Calculated properties

formula  symmetry  system  method  superconducting temperature by anisotropic Eliashberg theory in r2SCAN, with any correction for spin-orbit coupling [K]
GaAl4B6  R-3m  spin-orbit: if heavy  anisotropic Eliashberg theory in r²SCAN  8.8
Ti2NbO  P2_1  spin-orbit: if heavy  anisotropic Eliashberg theory in r²SCAN  0.7
Li2RhH3  Immm  spin-orbit: if heavy  anisotropic Eliashberg theory in r²SCAN  1.0
ScCuGe  P-62m  spin-orbit: if heavy  anisotropic Eliashberg theory in r²SCAN  0.0
Zr3GeN2  P6_3/mmc  -  anisotropic Eliashberg theory in r²SCAN  3.0
Mo2TcSi  P4_2/mmc  spin-orbit: if heavy  anisotropic Eliashberg theory in r²SCAN  3.8
Pd4Cu3H3  I4mm  spin-orbit: if heavy  anisotropic Eliashberg theory in r²SCAN  3.0
MgAl4  P-3m1  spin-orbit: if heavy  anisotropic Eliashberg theory in r²SCAN  0.8
Ti4N3  R-3m  -  anisotropic Eliashberg theory in r²SCAN  2.9
VTc2Si  P4/mmm  spin-orbit: if heavy  anisotropic Eliashberg theory in r²SCAN  1.6
YScZrB6  P6mm  spin-orbit: if heavy  anisotropic Eliashberg theory in r²SCAN  0.1
Sc2B2C  R-3m  spin-orbit: if heavy  anisotropic Eliashberg theory in r²SCAN  1.4